BaCuTiH<sub>6</sub> [No. 216], +0.5% uniaxial strain along [111] | DFT (PBEsol) | lattice constant a 7.546 Å | density 3.938 g cm⁻³ | mean nearest-neighbour distance 1.935 Å | min. H–1NN distance 1.827 Å | d<sub>max</sub> from H to its first coordination shell 1.955 Å | mean ε<sub>trans</sub> -0.371 %
Ag<sub>3</sub>Pd<sub>5</sub> [No. 44] | r2SCAN meta-GGA | lattice constant a 2.784 Å | unit cell dimension b 18.47 Å | unit-cell parameter c 4.897 Å | density 11.29 g cm⁻³ | mean nearest-neighbour distance 2.784 Å